formula & space group & system & theory & remark & result \\
\hline
monoclinic indium gallium zinc oxide (InGaZnO$_4$) & P2/m & pair made of an In vacancy and a W-on-In substitution, Ga and Zn ordered in rows, charge +2, spin 1, on the In site with 6 O at a mean 2.19 Å and the In site with 6 O at a mean 2.19 Å, about C2 symmetry, nucleus: O with 2 Ga at 1.90 Å and 1 Zn at 1.99 Å, 2.85 Å from the atom with the most spin, mean of 2 alike & r2SCAN on HSE06 geometries & in a test radical the isotropic part was over 25% off the all-electron value & ¹⁷O A$_{iso}$ -4.24 MHz; electron–nuclear dipolar coupling constant T for ¹⁷O (A∥ = A$_{iso}$ + 2T) -4.66 MHz \\
Mo (110), bare & - & inhibitor layer of imidazole (bound by imidazole → C3H3N2* + ½ H2), 1.54 nm² cell & optB88-vdW//r2SCAN+rVV10 & r2SCAN+rVV10 missed its lab check on layers' densities and losses & reaction energy per newly adsorbed molecule as the surface density rises from 0 to 0.7 molecules/nm² -2.26 eV; reaction energy per newly adsorbed molecule as the surface density rises from 0.7 to 1.3 molecules/nm² -2.16 eV; reaction energy per newly adsorbed molecule as the surface density rises from 1.3 to 2 molecules/nm² -2.13 eV; reaction energy per newly adsorbed molecule as the surface density rises from 2 to 2.6 molecules/nm² -2.04 eV; reaction energy per newly adsorbed molecule as the surface density rises from 2.6 to 3.3 molecules/nm² -1.83 eV; reaction energy per newly adsorbed molecule as the surface density rises from 3.3 to 3.9 molecules/nm² -1.83 eV \\
Si-doped m-HfO$_2$ (space group P21/c), 3.12 cat.% Si, with uncompensated O vacancies at 1.56% of O sites & - & stress-free, one quasi-random Hf31SiO63 cell & r2SCAN+rVV10 & not checked against measurements & bulk modulus (Voigt–Reuss–Hill average) 197 GPa; shear modulus (Voigt–Reuss–Hill average) 96 GPa \\
the gas-phase ion-pair formation e⁻ + Zn(iPr)2 → Zn(iPr)⁻ + iPr⁺ + e⁻ & - & - & PBE0-D3(BJ)//ωB97X-D3(BJ) & not checked against measurements & thermodynamic threshold (T = 0 K) 9.00 eV \\
unimolecular gas-phase decomposition of the rearranged CrO$_2$Br$_2$ monocation to CrO$_2$Br⁺ + Br & - & - & ωB97M-V//ωB97X-D3(BJ) & not checked against measurements; unsure, as CCSD(T) disagrees; the double hybrid and the other functionals disagree; a ground state's spin is unsure & dissociation energy (T = 0 K) 2.06 eV \\
MoF6 adsorbed on bare α-MoO3(010) & - & coverage 0.77 per nm², intact & r2SCAN+rVV10 & not checked against measurements & ΔE$_{ads}$ (negative means binding) -0.40 eV \\
near-interfacial O_i defect in an a-SiO$_2$/a-InGaZnO$_4$ stack & - & 6.2 Å into the amorphous InGaZnO4 from interface 2, bonded to 1 In + 1 O + 1 Zn at charge +2, bonded to 2 Ga + 1 In + 1 Zn at charge -2 & HISS & one site in one model; includes a wider rearrangement of the stack; the defect moves or rebonds away from this site; not converged with the cell's size; its depth differs with its charge; the same calculation in HSE06 missed its lab check & (0/-2) charge transition level above the VBM of amorphous InGaZnO$_4$ 2.44 eV \\
pseudomorphic Mo on Ru(0001) & - & - & RPBE & the same calculation in r2SCAN+rVV10 missed its lab check on wetting & ΔE per atom for adding monolayer 1 from unstrained bulk metal (< 0 for wetting) 0.22 eV; formation energy per atom of monolayer 2 relative to the unstrained bulk metal 0.32 eV; formation energy per atom of monolayer 3 relative to the unstrained bulk metal 0.39 eV; areal energy cost of depositing the first monolayer from the bulk metal (negative if favorable) 0.54 J m⁻²; energy released per atom on forming the first monolayer from free gas-phase atoms (positive if exothermic) 5.43 eV; energy cost per atom of placing the first monolayer in the second layer, with the substrate's top layer above it -0.33 eV \\
aqueous conversion of [Co(OH)2(H2O)4] (octahedral, quartet) to [Co(OH)2(H2O)2] (tetrahedral, quartet) & - & balanced by liquid water & LC-ωPBE-D3(BJ)/SMD//B3LYP-D4 with no outer waters & not checked against measurements & standard free energy change ΔG° at 25 °C -25.3 kJ/mol \\
restructured a-Al$_2$O$_3$ with F after adsorption of 3.6 HF molecules per nm² & - & 1.11 nm² cell & r2SCAN+rVV10 & a rebuilt layer, which a real surface needn't reach; one patch of a glass that a learned potential made & Q$_{Bader}$ (mean) of added H bound to 1 O 0.66 e; r(H-O), average bond length for added H atoms bonded to 1 O 0.986 Å \\
gas-phase addition of H$_2$ to MoO$_2$Cl$_2$ to form MoH(O)(OH)Cl$_2$ & - & - & ωB97M-V//ωB97X-D3(BJ) & not checked against measurements & enthalpy change of the reaction at 298 K 53.6 kJ/mol; ΔG of reaction at 100 °C and 1 bar 94.6 kJ/mol; ΔG of reaction at 200 °C and 1 bar 105.8 kJ/mol; ΔG of reaction at 300 °C and 1 bar 117.1 kJ/mol; ΔG of reaction at 400 °C and 1 bar 128.3 kJ/mol \\
Ir 4-mer on monolayer hexagonal BN & - & lowest heaped or upright form & r2SCAN+rVV10 & - & smallest Ir-Ir separation within the cluster 2.30 Å; d$_{min}$ to surface N 2.22 Å; Bader charge transfer from the cluster to the support (positive when the cluster loses electrons) 0.02 e; net Hirshfeld spin moment of the cluster 2.1 μB; metal–support adhesion energy of the whole cluster, with the free cluster held in its adsorbed shape (positive if bound) 1.73 eV \\
isolated neutral F–V atom pair & - & lowest electronic state found, head-on collision, by centre-of-mass energy & scalar-relativistic CCSD(T) & not checked against measurements & distance of closest approach r$_0$ at E = 1000 eV 0.3832 Å \\
rutile magnesium difluoride & - & Mo-on-Mg substitution & DFT-HSE06 & - & zero-phonon line for electron capture in charge state +2 6.78 eV; Franck–Condon shift for electron capture at charge +2 1.65 eV; mean energy of the phonons coupled to electron capture by a center of charge +2 73 meV; Huang–Rhys factor (lower bound) for electron capture in the +2 charge state 22.6; classical barrier height E$_b$ for radiationless electron capture at defect charge +2 3.98 eV; photoluminescence peak energy for radiative recombination of a conduction-band electron with the defect in charge state +2 5.13 eV \\
wurtzite ZnO with Cd on 25% of the cation sites & - & stress-free, one quasi-random Zn36Cd12O48 cell, single domain & DFT-r2SCAN & not checked against measurements & second-order elastic constant C11 185 GPa; second-order elastic constant C12 121 GPa; second-order elastic constant C13 108 GPa; second-order elastic constant C33 184 GPa; second-order elastic constant C44 32 GPa \\
β-Si$_3$N$_4$(0001) surface with 6.0 NH$_2$ and 6.0 NH groups per nm² & - & F atom (bonded to Cl; accepting an H bond from N; one of 3 alike) of intact adsorbed ClF3, coverage 0.67 per nm² & PBEsol ΔSCF on r2SCAN+rVV10 geometries & not checked against measurements; at best metastable, as a reacted form is lower; less sure, as electrons probably drifted into a level that the hole pulls down & F 1s binding energy shift vs. Cl-bonded F in gaseous ClF$_3$ (F–Cl bond length 1.61 Å) -6.56 eV \\
a-InGaZnO (In:Ga:Zn = 2:1:1) & - & O atom (bonded to 2 In and 1 Ga at 1.87 to 2.14 Å), defect-free, quenched sample 6 & r2SCAN with semicore states & such values missed their lab check; a learned potential made the glass & electric quadrupole coupling constant C_Q of the O-17 nucleus 5.04 MHz \\
GaN:In (33.3 cat%), layered hexagonal structure with the layers fixed flat & - & clamped to the wurtzite phase's (0001) plane at -1% biaxial strain, one quasi-random Ga32In16N48 cell & DFT-r2SCAN & not checked against measurements & energy difference from the wurtzite film, E − E$_{film}$(wurtzite) 551.7 meV per formula unit \\
gaseous Rh(iPr-amd)⁺ & - & doublet, cation of: (N,N'-diisopropylacetamidinato)rhodium & ωB97M-V//ωB97X-D3(BJ) & - & electronic energy difference E(quartet) − E(doublet) 0.48 eV \\
SiH$_2$Br* → SiHBr* + H* on the Si-terminated Mo$_3$Si(110) surface & - & - & r2SCAN+rVV10//rev-vdW-DF2 & the same calculation in rev-vdW-DF2 missed its lab check & activation energy from the adsorbed reactant 0.33 eV \\
MnP-type NiSi(010) / 3.5 C atoms nm⁻² / MnP-type NiSi(010) & - & listed from the bottom up, close-packed rows parallel & DFT-r2SCAN & an idealized interface & average QTAIM (Bader) charge of the interlayer C atoms -1.68 e; closest C-Si approach 1.89 Å; closest C-Ni approach 2.11 Å \\
Br-loss channel forming GeBrI$_2$⁻ in DEA to gaseous GeBr$_2$I$_2$ & - & - & ωB97M-V//ωB97X-D3(BJ) & not checked against measurements & thermodynamic threshold (T = 0 K) -0.94 eV \\
(0001) face of low quartz (α-SiO$_2$), terminated by geminal silanols at 9.7 per nm² & - & Cl atom (in Cl3Hf; bonded to Hf; one of 3 alike) of the adsorbed product of the step O-H* + HfCl4 → O-HfCl3* + HCl, coverage 0.70 per nm² & HSE06 ΔSCF on r2SCAN+rVV10 geometries & its lab check passed, but had no case like this; the product may have lower forms & binding energy E$_b$ of the chlorine 2p3/2 level with respect to the vacuum level of the surface without adsorbates (calibrated to one measured line) 204.84 eV \\
amorphous HfO2 with 6.7 OH per nm² & - & reaction C4H10O3P* + H* → C4H10 + HO3P* at a full inhibitor layer of butylphosphonic acid (bound by BuPO3H2 + OH* → PC4H10O3* + H2O; 3.3 per nm²), 1.19 nm² cell & HSE06-D3(BJ)//r2SCAN+rVV10 & r2SCAN+rVV10 missed its lab check on layers' densities and losses; one patch of a glass that a learned potential made; other bonds change too & activation barrier 3.73 eV; reaction energy to the adsorbed products 2.65 eV; reaction energy including product desorption 3.21 eV; ΔE$_{des}$ (gaseous product) 0.56 eV \\